Calculated properties

r2SCAN+rVV10 run on Cu2HgSnTe2S2 (C2) finished: energy of formation = -0.26 eV per atom
r2SCAN run on CuPdP2O7 (C2/c) finished: energy of formation = -1.73 eV per atom
r2SCAN run on cubic perovskite LiEuH3 finished: energy of formation = -0.60 eV per atom
r2SCAN run on La2PtO4 (#64) finished: energy of formation = -2.81 eV per atom
r2SCAN run on Ba2Ag(PO4)2 (#12) finished: energy of formation = -2.59 eV per atom
r2SCAN run on Tl6TeO12 (R-3) finished: energy of formation = -0.89 eV per atom
r2SCAN run on Sm3IrO7 (Pm) finished: energy of formation = -2.87 eV per atom
r2SCAN run on Ti4As3 (#220) finished: energy of formation = -0.99 eV per atom
r2SCAN run on LuCoC2 (Amm2) finished: energy of formation = -0.37 eV per atom
r2SCAN+rVV10 run on AgCuInGaTe4 (#82) finished: energy of formation = -0.32 eV per atom
r2SCAN+U run on Ni2V2O7 (nickel pyrovanadate) (#14) finished: energy of formation = -1.99 eV per atom
r2SCAN run on Eu(SeO3)Cl (#62) finished: energy of formation = -1.92 eV per atom